First-principles data

* trigonal Ga2MgO2 (#164): DFT (r2SCAN) formation energy -1.63 eV/atom
* Sb2Te2S (R-3m): r²SCAN+rVV10 formation energy -0.19 eV/atom
* Al2HfSe5 (R3m): r²SCAN+rVV10 formation energy -1.19 eV/atom
* monoclinic CrNbP3 (#11), nonmagnetic calculation: r²SCAN+rVV10 formation energy -0.61 eV/atom
* tetragonal Al24MnTi7 (#99): DFT (r2SCAN) formation energy -0.40 eV/atom
* LaRhB (Pbam): DFT (r2SCAN) formation energy -0.55 eV/atom
* Ba2Zn4Mn2As2Te5 (I-4m2): hybrid DFT (HSE06) formation energy -0.90 eV/atom
* hexagonal Ir3CoMn4 (#194): DFT (r2SCAN) formation energy -0.25 eV/atom
* CoGeNS2 (P-3m1): r²SCAN+rVV10 formation energy -0.26 eV/atom
* monoclinic Fe2NiCl6 (#5): r²SCAN+U+rVV10 formation energy -1.16 eV/atom
* orthorhombic BeSi2Sb2 (#22): r²SCAN+rVV10 formation energy 0.04 eV/atom
* triclinic TiRhInO5 (#1): DFT (r2SCAN) formation energy -2.00 eV/atom
* monoclinic OsSbO4 (#11): DFT (r2SCAN) formation energy -1.17 eV/atom
* orthorhombic PtNiZr (#62): DFT (r2SCAN) formation energy -0.75 eV/atom
* PaOs3B (P63/mmc): DFT (r2SCAN) formation energy -0.31 eV/atom
* monoclinic GaCo2BiO5 (#14): r²SCAN+U+rVV10 formation energy -1.47 eV/atom
* In7V4Se14 (P3): DFT (r2SCAN) formation energy -0.73 eV/atom
* trigonal GaSi3 (#164), nonmagnetic calculation: DFT (r2SCAN) formation energy 0.03 eV/atom
* Cu2ZrRuO6 (Ibca): DFT (r2SCAN) formation energy -1.66 eV/atom
* triclinic ZnSiO2 (#1): DFT (r2SCAN) formation energy -2.23 eV/atom
* orthorhombic Y3Ge (#63): DFT (r2SCAN) formation energy -0.59 eV/atom
* monoclinic Ca5CAs2 (#12): DFT (r2SCAN) formation energy -0.84 eV/atom
* monoclinic InRhSb2 (#15): r²SCAN+rVV10 formation energy -0.36 eV/atom
* Zn2SnO4 (C2/m): r²SCAN+rVV10 formation energy -1.75 eV/atom